Calculated properties

baddeleyite (ZrO2), Ti substituting for Zr neighboring N substituting for O, charge +2, spin 1/2, on the O site with 3 Zr at a mean 2.09 Å, about C1 symmetry, nucleus: O with 1 Ti at 1.94 Å and 2 Zr at 2.14 to 2.23 Å, 2.47 Å from the atom with the most spin; DD-PBE0 on HSE06 geometries; Fermi contact hyperfine coupling a_iso of ¹⁷O -11.5 MHz; ¹⁷O dipolar hyperfine coupling T (A∥ = a_iso + 2T) -9.06 MHz; quadrupolar coupling constant χ of oxygen-17 -1.77 MHz; local spin population from Voronoi analysis 0.056 electrons
alpha-quartz SiO2, Na interstitial neighboring Mg substituting for Si, charge 0, spin 1/2, about C1 symmetry, nucleus: O with 1 Si at 1.64 Å, 1 Mg at 1.97 Å and 1 Na at 2.46 Å, with the most spin; DD-PBE0 on HSE06 geometries; Fermi contact hyperfine coupling a_iso of ¹⁷O -72.5 MHz; ¹⁷O dipolar hyperfine coupling T (A∥ = a_iso + 2T) -91.5 MHz; quadrupolar coupling constant χ of oxygen-17 -9.09 MHz; local spin population from Voronoi analysis 0.570 electrons